First-principles data

PBEsol + dilute-defect thermodynamics predicts that WSi2 (tungsten disilicide) [I4/mmm] (Si excess of 0.2 at.%) (remark: the same calculation in r2SCAN missed its lab check on diffusion in compounds; a lower path may exist; may not be converged with the cell's size) has an effective activation energy for diffusion in the basal plane via the Si antisite-vacancy pair at 300 °C (formation + migration) of 5.12 eV, an in-plane (⟂ c) effective diffusion activation energy at 300 °C, divacancy mechanism, including formation and migration terms of 6.64 eV and an effective activation energy for W interstitial-mediated diffusion in the basal plane at 300 °C (formation + migration) of 12.96 eV.